Computed values

Compound & Case & Functional & Bader charge of the C solute [e] & Voronoi volume of the C solute [Å³] \\
\hline
interstitial C at the Σ3 (111)[1-10] symmetric tilt grain boundary in fluorite NiSi2 & most stable site, one solute atom per 0.88 nm² & r²SCAN & -1.95 & 12.3 \\